fluorite cerium dioxide, Au atom occupying a Ce lattice site by G0W0@r2SCAN + r2SCAN relaxation energies (remark: spin-orbit coupling matters here, and is left out; less sure for a partly filled d or f shell; r2SCAN misplaces the host's 4f levels; the host's gap may be too narrow; a doubtful quasiparticle; not converged with the cell's size; not checked against measurements) => E(1+/1-) - E_VBM 1.06 eV
4H-SiC:Ti (P63mc, [Ti] = 1.3×10²¹ cm⁻³, 2.78% of C sites), charge-neutral periodic doping, quasicubic site bonded to 4 silicon atoms, cell fixed to the undoped r2SCAN lattice, dopant site symmetry m, no spin-orbit interaction by LAK on r2SCAN geometries (remark: not checked against measurements) => dopant-induced VB edge shift (host-core reference) -0.145 eV, spectral weight retained by the valence band edge 83 %, proportion of the VBM wavefunction residing on Ti 1.9 %
interstitial H near the interface of SiO2 on Si(111), 0.8 Å into the Si from interface 1, bonded to 2 Si at charge +1, bonded to 1 Si at charge -1 by HSE06 (remark: one site in one model) => total spin moment in charge state 0 1 Bohr magnetons, nearest-neighbor distance of the H atom, to Si, charge state 0 1.535 angstrom, IAO charge on the hydrogen atom (q = 0) -0.13 e, largest local magnetic moment by Hirshfeld analysis, on Si, charge state 0 0.33 Bohr magnetons
(101) face of alpha-cristobalite SiO2 carrying 4.9 hydroxyls per square nanometre as single silanols, intact adsorbed GaMe, adsorbate coverage of 0.61 per nm² by r2SCAN on r2SCAN+rVV10 geometries (remark: at best metastable, as a reacted form is lower) => adsorbate-induced vacuum level shift relative to the adsorbate-free surface 0.00 eV
cubic beryllium telluride (BeTe) (F-43m), under uniaxial tension along [100], all other stress components relaxed by r²SCAN => strain energy at 15% tensile strain 127.3 meV per atom, strain energy at 17.5% tensile strain 171.9 meV per atom, strain energy at 20% tensile strain 222.4 meV per atom, strain energy at 22.5% tensile strain 278.3 meV per atom, strain energy at 25% tensile strain 339.3 meV per atom, strain energy at 27.5% tensile strain 404.8 meV per atom
short-circuited RuAl(110)/Hf0.5Zr0.5O2(001)/RuAl(110) capacitor with a ferroelectric Pca2_1 film, 8 cation planes thick, ordered alloy, CsCl-type RuAl strained to fit the film, abrupt single-domain model, polarization counted from cubic fluorite, with 1/2 H added for each outermost cation at its top interface, polarized away from the top interface, at the interface that the polarization points away from by r2SCAN+rVV10 (remark: not checked against measurements) => number of contacts from film H to electrode Ru, normalized by interface area 6.3 per nm², shortest contact distance between film H and electrode Ru atoms 1.66 angstrom, interatomic distance averaged over H(film)···Ru(electrode) contacts 1.80 angstrom, number of contacts from film O to electrode Al, normalized by interface area 7.6 per nm², shortest contact distance between film O and electrode Al atoms 1.80 angstrom, interatomic distance averaged over O(film)···Al(electrode) contacts 1.87 angstrom
rhombohedral antimony tritelluride, Br-for-Te substitution (BrTe), lattice site of multiplicity 3 and Wyckoff letter a, bonded to 6 Sb, bond lengths averaging 3.17 Å by r2SCAN+rVV10 with HSE06 band edges + a hydrogenic model with r2SCAN's band mass (remark: an unsure finite-size correction; spin-orbit coupling matters here, and is left out; this method missed its lab check) => E(1+/0) - E_VBM 0.43 eV, E_CBM - E(1+/0) 0.00 eV
1,3-cyclohexadiene adsorbed on Ru(0001) precovered with 2.9 CH2CHCH2 per nm², 1.02 nm² cell, chd: 1,3-cyclohexadiene by rev-vdW-DF2 => sum of net atomic Bader charges over the adsorbate -0.53 e, ΔWF on adsorption -0.19 eV, highest-frequency harmonic mode of the adsorbate 3030 cm⁻¹
GaAlAs2 (P-4m2) doped with zinc to 6.8×10²⁰ cm⁻³ (6.25% of the aluminum sites), ordered alloy, neutral dopants in a periodic supercell, undoped r2SCAN lattice parameters, without SOC by r²SCAN (remark: the same calculation in HSE06 missed its lab check) => ΔEBM (pristine host, rigid-band model, equal hole density) 0.266 eV, m_opt (pristine host, rigid-band model, equal hole density) 0.484 m_e, unscreened free-carrier plasma energy from rigid emptying of the undoped host's valence bands to the same hole concentration 1.40 eV
Sn-alloyed SrZrO3 perovskite with 2 Sn on the Zr sublattice per 8 formula units, one special quasirandom structure relaxed to zero stress, space group P21/m, pseudocubic a ≤ b ≤ c by PBEsol (remark: not checked against measurements) => lattice parameter along the a axis 4.075 angstrom, lattice parameter b 4.079 angstrom, c 4.081 angstrom, formula unit volume Vfu 67.82 Å^3, average cation–anion–cation bond angle between linked octahedra 155.7 degrees, maximum absolute deviation of the lattice angles α, β, γ from 90° 0.4 degrees
gallium monophosphide (GaP), interstitial Co diffusion, path: the lowest for long-range travel, charge +1 by HSE06 (remark: a rival form or path lies close; not checked against measurements) => activation volume for migration (positive when the barrier increases with pressure) 5.1 Å^3, rate of change of the diffusion barrier with equibiaxial tensile strain in the (001) plane, lowest value over orientations -39 meV/%, biaxial strain sensitivity of the activation energy for migration, (001) plane, tension positive, signed maximum over orientations -28 meV/%, smallest signed change in migration barrier per unit tensile strain over all orientations, uniaxial stress along [110] -31 meV/%, highest change in migration barrier per unit tensile strain over all orientations, uniaxial stress along [110] -8 meV/%
Ta2O5 in the amorphous state, reaction Ta-O + CH3OH → Ta-OCH3 + H-O of one molecule with one Ta-O bond, at a typical 2.03 Å bond making Ta–O–Ta angles of 130° and 135°, target Ta bonded to 6 O, leaving O to 3 Ta by r2SCAN on r2SCAN+rVV10 geometries (remark: not checked against measurements; a learned potential made the glass; other bonds change too; the search is unsure in glasses with a metal) => energy of the unreacted molecule adjacent to the bond vs. the isolated molecule and guest-free glass 0.84 eV
a-InGaZnO (In:Ga:Zn = 2:1:1), O atom (bonded to 2 In and 1 Ga at 1.86 to 2.19 Å), quenched structure 8, no defects by HSE06 on r2SCAN geometries (remark: such values missed their lab check; a learned potential made the glass) => ¹⁷O quadrupolar coupling constant C_Q 3.79 MHz
amorphous GaZnO_x (Ga/Zn = 1/2), Ga atom (bonded to 4 O; 3.93 Å from the defect) at interstitial H (charge -1; as H on metal; nearest metals Ga at 1.7 Å, Zn at 1.7 Å, Ga at 2.6 Å, Zn at 2.9 Å and Zn at 3.3 Å) by HSE06 on r2SCAN geometries (remark: such values missed their lab check; a learned potential made the glass; usually not the lowest form at this charge) => ⁷¹Ga quadrupole coupling constant (C_Q) 18.7 MHz
a free-standing (100) film of 6 cation layers cut from antipolar orthorhombic (Pbca) HfO2, indexed on a 10.0 × 5.2 × 5.0 Å cell, with 4 H2O taken up on each face per 26 Å² cell by r2SCAN+rVV10 (remark: not checked against measurements; the bare film is only metastable; some molecules are loosely bound and turn easily; sensitive to the arrangement of H) => change in ionization potential relative to the bare film (from the bulk VBM, averaged over both surfaces) -0.03 eV
an adatom of Nb on free-standing monolayer 2H-WSe2 by HSE06 (remark: the same atoms are lower as another defect; a charge is only barely stable; such values missed their lab check) => E(0/1-) - E_VBM 2.00 eV, E_CBM - E(0/1-) 0.08 eV, Fermi-level position of the 0/-1 charge-state transition, with the vacuum level as zero -3.48 eV